{"formula": "Al2HfTi2", "sg": "#127", "case": "(1 0 0) surface plane, 3.7 Å thick", "xc": "MACE-MPA-0 (machine-learned potential)", "surface energy [J/m2]": 1.86}
{"formula": "Mo3Ti2", "sg": "#166", "case": "(11-20) surface plane, 11.0 Å thick", "xc": "DFT (PBEsol)", "surface energy [J/m2]": 2.61}
{"formula": "Ti2CrCN2", "sg": "Immm", "case": "(010) surface, 8.3 Å film", "xc": "DFT (PBEsol)", "surface energy [J/m2]": 1.55}
{"formula": "BaGaGeH", "sg": "#156", "case": "(11-20) surface plane, 4.3 Å thick", "xc": "MACE-MPA-0+D3(BJ) (machine-learned potential)", "surface energy [J/m2]": 0.85}
{"formula": "Nb4W5", "sg": "#139", "case": "(1 0 0) surface plane, 9.6 Å thick", "xc": "r2SCAN+D3(BJ)-ATM", "surface energy [J/m2]": 4.06}
{"formula": "In3RhSn2Sr3", "sg": "#189", "case": "(10-10) surface plane, 13.3 Å thick", "xc": "HSE06 hybrid DFT", "remark": "doubtful: it includes the strain energy of another functional's geometry", "surface energy [J/m2]": 0.67}
{"formula": "AsIn5PSb3", "sg": "#44", "case": "(0 1 0) surface plane, 6.7 Å thick", "xc": "PET-OMAD-S (machine-learned potential)", "surface energy [J/m2]": 0.48}
{"formula": "BaInPd", "sg": "#12", "case": "(0 0 1) surface plane, 22.8 Å thick", "xc": "DFT (PBEsol)", "surface energy [J/m2]": 0.47}
{"formula": "Ag7Cu2", "sg": "#12", "case": "(1 0 0) surface plane, 13.0 Å thick", "xc": "DFT (PBEsol)", "surface energy [J/m2]": 1.37}
{"formula": "Co5Se8", "sg": "F-43m", "case": "(001) surface, 4.8 Å film", "xc": "DFT (PBEsol)", "surface energy [J/m2]": 0.35}
{"formula": "NiPd5", "sg": "#123", "case": "(1 1 0) surface plane, 3.8 Å thick", "xc": "DFT-LDA", "remark": "doubtful: it includes the strain energy of another functional's geometry", "surface energy [J/m2]": 2.33}
{"formula": "As4Si2Sr3", "sg": "#15", "case": "(0 0 1) surface plane, 6.2 Å thick", "xc": "mBEEF", "remark": "doubtful: it includes the strain energy of another functional's geometry", "surface energy [J/m2]": 0.43}
{"formula": "AsRhS", "sg": "#198", "case": "(1 1 0) surface plane, 4.1 Å thick", "xc": "SG4", "remark": "doubtful: it includes the strain energy of another functional's geometry", "surface energy [J/m2]": 1.59}
{"formula": "rock-salt NZr", "case": "(0 0 1) surface plane, 20.5 Å thick", "xc": "DFT-LDA", "remark": "doubtful: it includes the strain energy of another functional's geometry", "surface energy [J/m2]": 1.80}
{"formula": "Sc3Cu3SiGe2", "sg": "P-62m", "case": "(10-10) surface, 16.7 Å film", "xc": "DFT-LDA", "remark": "doubtful: it includes the strain energy of another functional's geometry", "surface energy [J/m2]": 1.98}
{"formula": "Te4Tl4Zr", "sg": "#12", "case": "(1 1 0) surface plane, 8.1 Å thick", "xc": "r2SCAN meta-GGA", "surface energy [J/m2]": 0.31}
{"formula": "Ga5NAs4", "sg": "Imm2", "case": "(100) surface, 5.8 Å film", "xc": "BEEF-vdW", "remark": "doubtful: it includes the strain energy of another functional's geometry", "surface energy [J/m2]": 0.57}
{"formula": "Ba2Se3", "sg": "#36", "case": "(0 1 0) surface plane, 13.2 Å thick", "xc": "HSE12", "remark": "doubtful: it includes the strain energy of another functional's geometry", "surface energy [J/m2]": 0.30}
{"formula": "NaMg2AlS4", "sg": "I-42m", "case": "(100) surface, 12.0 Å film", "xc": "PET-MAD-S 1.6 (machine-learned potential)", "surface energy [J/m2]": 0.82}
{"formula": "AsCuTe3", "sg": "#36", "case": "(0 1 0) surface plane, 9.3 Å thick", "xc": "MACE-MPA-0 (machine-learned potential)", "surface energy [J/m2]": 0.17}
{"formula": "CdHgO2", "sg": "R-3m", "case": "(11-20) surface, 5.2 Å film", "xc": "SOGGA", "surface energy [J/m2]": 0.52}
{"formula": "chalcopyrite AgInSe2", "sg": "I-42d", "case": "(110) surface, 6.4 Å film", "xc": "DFT-LDA", "remark": "doubtful: it includes the strain energy of another functional's geometry", "surface energy [J/m2]": 0.42}
{"formula": "cristobalite O2Si", "sg": "#92", "case": "(1 0 1) surface plane, 4.1 Å thick", "xc": "WC", "remark": "doubtful: it includes the strain energy of another functional's geometry", "surface energy [J/m2]": 0.66, "experiment": "O2Si (amorphous): mean surface energy 0.27 J/m² (surface enthalpy)"}
{"formula": "MnP-type GeNi", "case": "(1 1 0) surface plane, 8.7 Å thick", "xc": "optB86b-vdW", "remark": "doubtful: it includes the strain energy of another functional's geometry", "surface energy [J/m2]": 1.87}
{"formula": "Ca2Rh6B", "sg": "Fm-3m", "case": "(111) surface, 9.3 Å film", "xc": "HSE06 hybrid DFT", "remark": "doubtful: it includes the strain energy of another functional's geometry", "surface energy [J/m2]": 1.53}
{"formula": "Al2MoTi", "sg": "#44", "case": "(1 0 0) surface plane, 12.2 Å thick", "xc": "HSEsol", "remark": "doubtful: it includes the strain energy of another functional's geometry", "surface energy [J/m2]": 2.38}
{"formula": "Co5CuTi6", "sg": "#71", "case": "(0 0 1) surface plane, 6.3 Å thick", "xc": "MACE-MPA-0 (machine-learned potential)", "surface energy [J/m2]": 1.95}
{"formula": "AlBN2", "sg": "#160", "case": "(11-20) surface plane, 5.7 Å thick", "xc": "DFT (PBEsol)", "surface energy [J/m2]": 0.97}
{"formula": "TaNb3As2P2", "sg": "Cm", "case": "(010) surface, 5.1 Å film", "xc": "DFT (PBEsol)", "surface energy [J/m2]": 2.75}
{"formula": "MgPtGa3", "sg": "I4mm", "case": "(100) surface, 5.7 Å film", "xc": "MACE-MPA-0 (machine-learned potential)", "surface energy [J/m2]": 0.75}
{"formula": "C4NbTa2Ti", "sg": "#99", "case": "(1 1 0) surface plane, 6.6 Å thick", "xc": "HSE06 hybrid DFT", "remark": "doubtful: it includes the strain energy of another functional's geometry", "surface energy [J/m2]": 1.64}
{"formula": "AsSc3Se2", "sg": "#12", "case": "(0 1 0) surface plane, 17.2 Å thick", "xc": "vdW-DF2", "remark": "doubtful: it includes the strain energy of another functional's geometry", "surface energy [J/m2]": 1.02}